First-principles data

[r²SCAN+D4] La₄AgAuCu₂Se₈ (No. 3) (remark: doubtful: it includes the strain energy of another functional's geometry): alloy formation enthalpy from the Pma2 parent compounds La₂AuCuSe₄ and La₂AgCuSe₄ = 0.255 meV per atom